Sc3LiO4 in No. 221; PBEsol, from the Fermi surface; mean plasma frequency: 5.71 eV
TeSe2 in No. 164; r2SCAN+rVV10; magnetic moment: 0.00 μB per atom
LaNa3OBr4 in No. 129; r2SCAN; density: 4.00 g/cm³; energy above competing phases: 10 meV/atom; cohesive energy: 4.00 eV/atom
Ge3Te2Se in No. 156; r2SCAN+D4, averaged at 300 K; mean hole mass: 0.63 mₑ
CaAl2Se4 in R-3m, temperature: 300, bands: hse06, carriers: holes, doping: 19; strained cells' levels (r2SCAN, without spin-orbit coupling); holes' deformation potential: 2.0 eV
TbRu2P2 in I4/mmm; r2SCAN; volume: 15.6 Å³ per atom
Bi2ClF5 in No. 8; vdW-DF-cx; volume: 16.4 Å³ per atom
Bi4Pd4BaK in No. 99; r2SCAN; calculated band gap: 0.00 eV
InTh3C in No. 221; PBEsol; formation energy: -0.30 eV per atom
NbNaCl6 in No. 146; r2SCAN+rVV10; density: 2.59 g/cm³; cohesive energy: 3.68 eV/atom
Al2AgAsSe2 in No. 119; perturbation theory for the dielectric response (r2SCAN); electronic permittivity behind the polarons: 6.71
MoNbCsO6 in No. 46; r2SCAN; calculated Kane energy of the transition across the least direct gap: 0.00 eV